interstitial O in a stack of amorphous HfO2 and amorphous SiO2 between TiN(001) electrodes with 1.7 more O per nm², 10.9 Å from the electrode's outer plane at interface 2 (with the amorphous SiO2) and 0.1 Å from the boundary between the oxides, in the amorphous HfO2, 8.6×10¹³ per cm²; LAK (remark: one site in one model; the defect moves or rebonds away from this site; includes a wider rearrangement of the stack; a lone defect's would differ; only one void was searched; not checked against measurements); E_f(EF,electrode) relative to molecular O₂ -4.29 eV
oxygen vacancy in TiN(001)/m-HfO₂(010)/TiN(001) stack with oxygen content raised by 7.5 atoms per nm², in the m-HfO₂ dielectric, 9.6 Å from the terminating plane of the electrode at interface 1, first shell of 4 Hf, density per area 9.4×10¹³ cm⁻²; r2SCAN meta-GGA (remark: one site in one model; not checked against measurements); E_f(EF,electrode) relative to molecular O₂ 6.53 eV; electrode scavenging energy for this O, substituting an interior N that is pushed to or towards the interface, negative if favorable 5.83 eV; scavenging energy for moving this site's O into an existing N vacancy in the electrode (negative = favourable) 1.34 eV; E(O moved to nearer interface) − E(O at this site) 4.22 eV